| Compound | System | Functional | Remark | Peak cross-section of the O K-edge absorption (1st of 3 peaks) [Mb] | Peak cross-section of the O K-edge absorption (2nd of 3 peaks) [Mb] | Peak cross-section of the O K-edge absorption (3rd of 3 peaks) [Mb] |
|---|---|---|---|---|---|---|
| non-crystalline InGaZnO$_{4}$ | O atom (neighbours Zn at 1.96 Å (which has 4 O), Zn at 2.03 Å (4 O), In at 2.19 Å (6 O), In at 2.23 Å (6 O); 2.58 Å from the defect) at an O vacancy (charge +2; the missing O was bonded to 1 Ga and 2 Zn; nearest metals Zn at 2.2 Å, Ga at 2.5 Å, Zn at 2.8 Å, Ga at 3.1 Å and Ga at 3.5 Å), 1 eV broadening, energy scale calibrated to ZnO's measured peak | r2SCAN with a full core hole | not checked against measurements; a learned potential made the glass | 1.36 | 0.64 | 0.62 |